Simulation summary

Within DFT (LDA), TiSi (010) in #65 (12.5 Å thick film) (remark: doubtful: it includes the strain energy of another functional's geometry) is found to have an E_surf of 1.49 J m⁻².

An ultrathin sheet of GeCrTe3 in #148 (1-layer slab) was studied in rev-vdW-DF2 (remark: doubtful: the gap is so narrow that the bands may be inverted), where its hole effective mass m_h* harmonically averaged over directions equals 0.181 m0.

Within revPBE+D3(BJ), CuPt-type Ga2AsSb is found to have a density of states N(E) averaged over approximately E_F ± 0.4 eV of 0.044 states/eV per atom.

Within DFT (LDA), the (110) surface of B2 CoFe in Pm-3m (15.8 Å film) (remark: doubtful: it includes the strain energy of another functional's geometry) is found to have an E_surf of 3.03 J m⁻².

Within DFT-PBE, neutral V_S in Cd4SSe2Te in #156 (32-atom host supercell) is found to have a computed max. energy gap near E_F of 0.416 eV and a computed highest occupied to lowest unoccupied eigenvalue gap of 0.416 eV.

Within DFT-PBE, MgZr2O5 (001) in #63 (5.2 Å thick film) is found to have a computed minimum vertical band gap of 3.837 eV.

Within revPBE, neutral V_As (site 4 of 5) in In2Al3As5 in #8 (30-atom host supercell) (remark: doubtful) is found to have a M_tot per cell of 0.001 Bohr magnetons and a maximum spin magnetic moment on a single atom of 0.000 Bohr magnetons.

Within rev-vdW-DF2, 3R graphite (C) is found to have an a-axis lattice constant of 2.466 angstrom and a unit-cell edge length c of 9.891 angstrom. Experiment gives it a = 2.456, c = 10.044 Å (β-graphite (rhombohedral, 3R)).

Within DFT-PBEsol, Zr2CoNiSi4 in #6 is found to have an a-axis lattice constant of 5.186 angstrom, a lattice constant b of 3.692 angstrom, a unit-cell edge length c of 6.108 angstrom and a cell angle beta (conventional cell) of 92.20 deg.

Mg4ZnO5 in Immm was studied in DFT-PBE, where its VRH shear modulus G equals 104.1 GPa, its Hill Young's modulus E_H equals 255.2 GPa, its Poisson's ratio from the Hill-averaged bulk and shear moduli equals 0.225, its isotropic aggregate V_P equals 8.411 km s⁻¹ and its transverse wave speed c_T in a polycrystalline solid equals 5.009 km s⁻¹.

Vanadium incorporated on the Ti sublattice in SrTiO3 in #123 (16.7% V doping, +1.5% biaxial strain in the (001) plane) was studied in DFT-r2SCAN, where its M_tot per cell equals 1 Bohr magnetons and its maximum spin magnetic moment on a single atom equals 0.707 Bohr magnetons.

Within DFT-PBEsol, PdNiSi2 (100) in #31 (11.9 Å thick film) is found to have a computed band gap of 0.00 eV.

The (100) surface of TiS2 in Pca21 (12.2 Å film) was studied in DFT-PBE, where its E_surf equals 0.65 J m⁻².

Within DFT-PBE, the (11-20) surface of wurtzite InP in P63mc (8.4 Å film) is found to have an E_surf of 0.51 J m⁻². In experiments on InP (F-43m), the surface energy is 0.86 J/m² ((110) face, fracture surface energy).

RbLaSi4 in #20 was studied in DFT (LDA), where its density of states N(E) averaged over approximately E_F ± 0.4 eV equals 0.291 states/eV per atom.

covellite CuS in P63/mmc was studied in BLYP, where its ΔE_f equals -0.20 eV per atom. In experiments on it, the formation enthalpy is -53.1 kJ/mol (298 K).

Within DFT-PBEsol, a sheet of WMo2S4Te2 is found to have an ionization potential of 5.22 eV.

Within PET-OMat-S (machine-learned potential), an ultrathin sheet of InGa5Se3Te2S is found to have an average two-dimensional elastic modulus E_2D of 57.42 N/m.

TaNbAsP (010) in #44 (10.3 Å thick film) was studied in DFT-PBE, where its density of states N(E) averaged over approximately E_F ± 0.2 eV equals 0.565 states/eV per atom.

AgCuCl2 (11-20) in #156 (3.9 Å thick film) was studied in DFT-PBE, where its ionization potential equals 5.13 eV.

Neutral V_Zr in ZrAs2 in #62 (supercell size: 24 atoms, chemical potential limit: Zr-rich) was studied in vdW-DF-cx (remark: doubtful: it includes the strain energy of another functional's geometry), where its E_f equals 4.23 eV.

Within DFT (LDA), Ga3Al2P5 (010) in #8 (3.8 Å thick film) is found to have a CBM depth below vacuum of 4.04 eV.

Within DFT-PBEsol, Ga_Sn in Ba2ZrSnO6 in #123 (1-in-4 replacement) (remark: doubtful: the moment doesn't fit the electron count, so bands are partly filled on this k-mesh) is found to have a M_tot per cell of 0.620 Bohr magnetons and a maximum spin magnetic moment on a single atom of 0.057 Bohr magnetons.

NbMoSSe3 in #156 was studied in PBE+D3(BJ), where its density of states N(E) averaged over approximately E_F ± 0.4 eV equals 0.388 states/eV per atom.